{"compound": "MgZrO3", "space_group": "R-3", "method": "r2SCAN", "volume [Å³ per atom]": 12}
{"compound": "Sm2Ru", "space_group": "Pnma", "method": "r2SCAN", "volume [Å³ per atom]": 25}